First-principles data

With RPBE on r2SCAN+rVV10 geometries, we obtain for a lone Ti atom on free-standing graphene with a single C vacancy, strained by +4% biaxially (remark: not checked against measurements; the saddle is unconfirmed; leaving the opening costs more) a penetration barrier through the sheet from the landing site of 2.95 eV.